- K₂MgTe₂ (space group Ibam): r2SCAN+rVV10 with the gap of HSE06, with independent particles film's extinction coefficient k at 248 nm 1.41, film's refractive index n at 248 nm 3.16
- BaSrMgMoO₆ (space group F4̄3m): r2SCAN with the gap of HSE06, with independent particles film's extinction coefficient k at 248 nm 1.45, film's refractive index n at 248 nm 2.41
- beta-V₂O₅: r2SCAN+U with the gap of HSE06, with independent particles film's extinction coefficient k at 248 nm 1.40, film's refractive index n at 248 nm 2.88